{"compound": "Hg2SiS4", "space_group": "I-42m", "method": "GGA-PBEsol", "calculated smallest valence-to-conduction band gap at the same k-point [eV]": 1.352}
{"compound": "Ba2TiGeO6", "space_group": "#225", "system": "with the lattice vectors of Sr2TiGeO6", "method": "M06-2X", "calculated smallest valence-to-conduction band gap at the same k-point [eV]": 8.214}
{"compound": "CsKNa2Se2", "space_group": "#99", "system": "with the lattice vectors of CsKNa2S2", "method": "r2SCAN0", "calculated smallest valence-to-conduction band gap at the same k-point [eV]": 4.354}
{"compound": "ZnPb3O4", "space_group": "Pmm2", "system": "on the lattice of ZnSn3O4", "method": "r2SCAN+rVV10", "calculated smallest valence-to-conduction band gap at the same k-point [eV]": 1.663}
{"compound": "AlAs", "space_group": "#136", "method": "HSE", "calculated smallest valence-to-conduction band gap at the same k-point [eV]": 2.304, "measured": "AlAs (zincblende, F-43m): smallest direct gap = 2.95 eV (300 K)"}
{"compound": "LaBiO2Se", "space_group": "P21/m", "system": "+1.5% uniaxial strain along [001]", "method": "DD-r2SCANH", "calculated smallest valence-to-conduction band gap at the same k-point [eV]": 3.737}
{"compound": "H3OBr", "space_group": "R3m", "method": "rVV10", "remark": "doubtful: it relaxed to a cell whose proportions differ from the given one's by over 8%", "calculated smallest valence-to-conduction band gap at the same k-point [eV]": 3.922}
{"compound": "anatase TiO2", "system": "-0.8% strain applied along the [001] axis", "method": "LMBJ", "calculated smallest valence-to-conduction band gap at the same k-point [eV]": 3.653, "measured": "unstrained TiO2 (anatase, I41/amd): smallest direct gap = 3.5 eV"}